Calculated properties

According to rev-vdW-DF2, trigonal Mo4Se3Te5 in No. 156 (+3.38% [1-100]/[0001] shear strain) has an energy relative to the unstrained cell of 1.408 meV/atom and a shear stress of 0.377 GPa.